{"formula": "SrLa2SnN", "sg": "P4/mmm", "xc": "r²SCAN+rVV10", "occupation n_5p per Sn atom": 3.4, "DOS-weighted average of E − EF over occupied Sn 5p states [eV]": -1.92, "occupation n_2p per N atom": 4.1, "DOS-weighted average of E − EF over occupied N 2p states [eV]": -3.08}
{"formula": "SrHf(AsO4)2", "sg": "P-3", "xc": "r2SCAN", "occupation n_2p per O atom": 5.0, "band center ε_2p − E_VBM of occupied O states [eV]": -2.35}
{"formula": "NbNi4Cu", "sg": "F-43m", "xc": "r2SCAN", "occupation n_4d per Nb atom": 4.4, "DOS-weighted average of E − EF over occupied Nb 4d states [eV]": -3.22, "occupation n_3d per Ni atom": 8.8, "DOS-weighted average of E − EF over occupied Ni 3d states [eV]": -2.38, "occupation n_3d per Cu atom": 9.7, "DOS-weighted average of E − EF over occupied Cu 3d states [eV]": -3.15}
{"formula": "La4CoCl5", "sg": "C2/m", "xc": "r²SCAN+rVV10", "occupation n_3p per Cl atom": 5.4, "band center ε_3p − E_VBM of occupied Cl states [eV]": -6.03}
{"formula": "Sn", "sg": "P6/mmm", "xc": "r2SCAN", "occupation n_5s per Sn atom": 1.6, "DOS-weighted average of E − EF over occupied Sn 5s states [eV]": -6.90, "occupation n_5p per Sn atom": 2.4, "DOS-weighted average of E − EF over occupied Sn 5p states [eV]": -3.24}
{"formula": "Ca9Ge3N2", "sg": "P-3m1", "xc": "r2SCAN", "occupation n_4s per Ge atom": 1.7, "DOS-weighted average of E − EF over occupied Ge 4s states [eV]": -7.13, "occupation n_4p per Ge atom": 4.3, "DOS-weighted average of E − EF over occupied Ge 4p states [eV]": -0.80, "occupation n_2p per N atom": 4.9, "DOS-weighted average of E − EF over occupied N 2p states [eV]": -1.99}
{"formula": "Zr3Ga2", "sg": "P4/mbm", "xc": "r2SCAN", "occupation n_4d per Zr atom": 3.0, "DOS-weighted average of E − EF over occupied Zr 4d states [eV]": -1.25, "occupation n_4s per Ga atom": 1.1, "DOS-weighted average of E − EF over occupied Ga 4s states [eV]": -6.42, "occupation n_4p per Ga atom": 2.4, "DOS-weighted average of E − EF over occupied Ga 4p states [eV]": -1.97}
{"formula": "Hf3CSb", "sg": "Cmcm", "xc": "r2SCAN", "occupation n_5d per Hf atom": 3.1, "DOS-weighted average of E − EF over occupied Hf 5d states [eV]": -2.64, "occupation n_2p per C atom": 3.3, "DOS-weighted average of E − EF over occupied C 2p states [eV]": -3.61, "occupation n_5s per Sb atom": 1.4, "DOS-weighted average of E − EF over occupied Sb 5s states [eV]": -10.65}
{"formula": "RbNpSnTe3", "sg": "P2_1/m", "xc": "r²SCAN+rVV10", "occupation n_4p per Rb atom": 6.0, "band center ε_4p − E_VBM of occupied Rb states [eV]": -11.91, "occupation n_6d per Np atom": 2.0, "occupation n_5f per Np atom": 4.2, "band center ε_5f − E_VBM of occupied Np states [eV]": -0.73, "occupation n_5s per Sn atom": 1.7}
{"formula": "Am6VO12", "sg": "R-3", "xc": "r2SCAN", "occupation n_6d per Am atom": 1.2, "DOS-weighted average of E − EF over occupied Am 6d states [eV]": -4.65, "occupation n_5f per Am atom": 6.2, "DOS-weighted average of E − EF over occupied Am 5f states [eV]": -1.09, "occupation n_3d per V atom": 2.9, "DOS-weighted average of E − EF over occupied V 3d states [eV]": -4.30}
{"formula": "AlNbVO6", "sg": "P4_2nm", "xc": "r²SCAN+U", "occupation n_2p per O atom": 4.9, "band center ε_2p − E_VBM of occupied O states [eV]": -3.37}
{"formula": "SbClF10", "sg": "Pbcm", "xc": "r²SCAN+rVV10", "occupation n_5s per Sb atom": 0.6, "band center ε_5s − E_VBM of occupied Sb states [eV]": -6.49, "occupation n_5p per Sb atom": 0.8, "band center ε_5p − E_VBM of occupied Sb states [eV]": -3.27, "occupation n_3p per Cl atom": 2.3, "band center ε_3p − E_VBM of occupied Cl states [eV]": -8.49}
{"formula": "La4AgC", "sg": "C2/c", "xc": "r2SCAN", "occupation n_2p per C atom": 3.0, "DOS-weighted average of E − EF over occupied C 2p states [eV]": -2.06}
{"formula": "ScFeRh4Ga2", "sg": "P4/mmm", "xc": "r2SCAN", "occupation n_3d per Sc atom": 1.8, "DOS-weighted average of E − EF over occupied Sc 3d states [eV]": -3.11, "occupation n_3d per Fe atom": 6.4, "DOS-weighted average of E − EF over occupied Fe 3d states [eV]": -3.98, "occupation n_4d per Rh atom": 8.4, "DOS-weighted average of E − EF over occupied Rh 4d states [eV]": -3.03}
{"formula": "RbKSnSe3", "sg": "P-1", "xc": "r²SCAN+rVV10", "occupation n_5p per Sn atom": 2.1, "occupation n_4p per Se atom": 4.8, "band center ε_4p − E_VBM of occupied Se states [eV]": -1.22}
{"formula": "BaLa2WO7", "sg": "P2_1/c", "xc": "r2SCAN", "occupation n_5p per Ba atom": 5.9, "band center ε_5p − E_VBM of occupied Ba states [eV]": -10.75, "occupation n_5d per La atom": 1.1, "band center ε_5d − E_VBM of occupied La states [eV]": -2.23, "occupation n_4f per La atom": 0.2, "band center ε_4f − E_VBM of occupied La states [eV]": -1.21}
{"formula": "SrMg2Ag9", "sg": "R-3m", "xc": "r2SCAN", "occupation n_4d per Ag atom": 9.9, "DOS-weighted average of E − EF over occupied Ag 4d states [eV]": -4.98}
{"formula": "La6CoNi2", "sg": "P21/c", "xc": "r2SCAN", "occupation n_3d per Ni atom": 8.8, "DOS-weighted average of E − EF over occupied Ni 3d states [eV]": -1.96}
{"formula": "Sr2CaIrO6", "sg": "Fm-3m", "xc": "r2SCAN", "occupation n_5d per Ir atom": 5.9, "band center ε_5d − E_VBM of occupied Ir states [eV]": -5.38, "occupation n_2p per O atom": 5.1, "band center ε_2p − E_VBM of occupied O states [eV]": -2.82}
{"formula": "Rb2OsO3", "sg": "P63/m", "xc": "r²SCAN+rVV10", "occupation n_4p per Rb atom": 6.0, "band center ε_4p − E_VBM of occupied Rb states [eV]": -10.97, "occupation n_5d per Os atom": 5.7, "band center ε_5d − E_VBM of occupied Os states [eV]": -3.75, "occupation n_2p per O atom": 4.9, "band center ε_2p − E_VBM of occupied O states [eV]": -4.27}
{"formula": "CeNi4B", "sg": "P6/mmm", "xc": "r2SCAN", "occupation n_5d per Ce atom": 2.7, "DOS-weighted average of E − EF over occupied Ce 5d states [eV]": -3.21, "occupation n_4f per Ce atom": 1.1, "DOS-weighted average of E − EF over occupied Ce 4f states [eV]": -1.21, "occupation n_3d per Ni atom": 8.8, "DOS-weighted average of E − EF over occupied Ni 3d states [eV]": -2.33}
{"formula": "CaMg14CrO16", "sg": "Pmmm", "xc": "r²SCAN+U", "occupation n_3d per Cr atom": 4.5, "band center ε_3d − E_VBM of occupied Cr states [eV]": -2.84, "occupation n_2p per O atom": 5.5, "band center ε_2p − E_VBM of occupied O states [eV]": -5.95}
{"formula": "Pb2Zr3Se8", "sg": "C2/m", "xc": "r²SCAN+rVV10", "occupation n_6s per Pb atom": 1.9, "band center ε_6s − E_VBM of occupied Pb states [eV]": -7.23, "occupation n_6p per Pb atom": 1.5, "occupation n_4d per Zr atom": 2.6, "occupation n_4p per Se atom": 4.6, "band center ε_4p − E_VBM of occupied Se states [eV]": -2.27}
{"formula": "NiIrSb", "sg": "P4/nmm", "xc": "r2SCAN", "occupation n_5p per Sb atom": 3.4, "DOS-weighted average of E − EF over occupied Sb 5p states [eV]": -5.40}
{"formula": "Sr2CoCuN", "sg": "P4/mmm", "xc": "r2SCAN", "occupation n_3d per Co atom": 7.7, "DOS-weighted average of E − EF over occupied Co 3d states [eV]": -2.31, "occupation n_3d per Cu atom": 9.9, "DOS-weighted average of E − EF over occupied Cu 3d states [eV]": -2.77, "occupation n_2p per N atom": 4.5, "DOS-weighted average of E − EF over occupied N 2p states [eV]": -4.18}
{"formula": "Rb5LaMo4O16", "sg": "P2/m", "xc": "r2SCAN", "occupation n_4d per Mo atom": 3.4, "band center ε_4d − E_VBM of occupied Mo states [eV]": -3.31, "occupation n_2p per O atom": 4.8, "band center ε_2p − E_VBM of occupied O states [eV]": -1.64}
{"formula": "V4Cr3Rh", "sg": "P4/mmm", "xc": "r2SCAN", "occupation n_3d per V atom": 3.9, "DOS-weighted average of E − EF over occupied V 3d states [eV]": -1.91, "occupation n_3d per Cr atom": 5.2, "DOS-weighted average of E − EF over occupied Cr 3d states [eV]": -1.84, "occupation n_4d per Rh atom": 8.2, "DOS-weighted average of E − EF over occupied Rh 4d states [eV]": -3.94}
{"formula": "Sc4Cu2AgAl", "sg": "R-3m", "xc": "r2SCAN", "occupation n_3p per Al atom": 2.8, "DOS-weighted average of E − EF over occupied Al 3p states [eV]": -2.24}
{"formula": "FeAl2TeO8", "sg": "Cmmm", "xc": "r²SCAN+U", "occupation n_3d per Fe atom": 5.9, "band center ε_3d − E_VBM of occupied Fe states [eV]": -4.16, "occupation n_3p per Al atom": 0.6, "band center ε_3p − E_VBM of occupied Al states [eV]": -4.66, "occupation n_5s per Te atom": 0.7, "band center ε_5s − E_VBM of occupied Te states [eV]": -10.55}
{"formula": "Cs4Y3UTe8", "sg": "R-3m", "xc": "r²SCAN+rVV10", "occupation n_5s per Te atom": 1.7, "band center ε_5s − E_VBM of occupied Te states [eV]": -11.34, "occupation n_5p per Te atom": 4.8, "band center ε_5p − E_VBM of occupied Te states [eV]": -2.80}
{"formula": "Ba2VSe5", "sg": "Cm", "xc": "r²SCAN+rVV10", "occupation n_5p per Ba atom": 6.0, "DOS-weighted average of E − EF over occupied Ba 5p states [eV]": -13.01, "occupation n_3d per V atom": 3.8, "DOS-weighted average of E − EF over occupied V 3d states [eV]": -2.52, "occupation n_4p per Se atom": 4.8, "DOS-weighted average of E − EF over occupied Se 4p states [eV]": -2.42}
{"formula": "Ti3GeO7", "sg": "P2_1/m", "xc": "r²SCAN+U", "occupation n_2p per O atom": 4.9, "band center ε_2p − E_VBM of occupied O states [eV]": -3.34}